First-principles data

| Formula | Space group | System | Functional | Remark | Surface energy [J/m2] |
|---|---|---|---|---|---|
| triclinic ordered RuSn₀.₂₅Ge₀.₅Si₀.₂₅ | #1 | (001) surface plane | r2SCAN | - | 1.67 |
| monoclinic RbBa₇Sc₄Nb₄O₂₄ | #8 | (010) surface plane | r2SCAN | perhaps lowered by a distortion | 1.32 |
| orthorhombic NdNiSi₂ (neodymium nickel silicide) | #63 | (131) surface plane, NM calculation | r2SCAN | - | 1.40 |
| trigonal SrPbIn₂Ge₈N₁₄ | #143 | (01-12) surface plane | r2SCAN | may be polar | 1.70 |